Simulation summary

- interstitial Ag in amorphous La2O3, q = 0, cell-to-cell mean: r²SCAN (remark: a learned potential made the glass) Bader charge on the silver (Ag) atom before migration -0.03 e, total magnetization at the starting point of the migration path 1 Bohr magnetons, closest-atom distance from Ag at the starting site for migration 2.25 Å, distortion energy of the amorphous matrix in the initial state of migration -0.64 eV
- isolated Ag atom dissolved interstitially in a-C:H (H atomic fraction 36%), q = 0, cell-to-cell mean: r²SCAN (remark: the glass is a bond-switching model; charge or spin leaves the guest in some cells) Bader charge on the silver (Ag) atom before migration 0.28 e, total magnetization at the starting point of the migration path 1 Bohr magnetons, closest-atom distance from Ag at the starting site for migration 1.88 Å, distortion energy of the amorphous matrix in the initial state of migration 2.40 eV
- zirconium diboride (#191), vacancy-mediated Ag diffusion, on the Zr sublattice, in a pair with one Zr vacancy: r²SCAN Bader charge on Ag at the saddle point 0.01 e, m_Ag at the TS 0 Bohr magnetons, transition-state relaxation volume 3.3 Å^3, shortest Ag-B interatomic distance at the saddle point 2.33 Å, shortest Ag-Zr interatomic distance at the saddle point 2.71 Å
- additional silver atom in an amorphous SiBCN matrix containing 8% hydrogen, net charge +1, mean of per-cell minimum-energy sites: r²SCAN (remark: the glass is a bond-switching model; the guest binds to a flaw of the glass in some cells) net atomic charge of Ag from Bader analysis 0.50 e, total magnetic moment 0.0 Bohr magnetons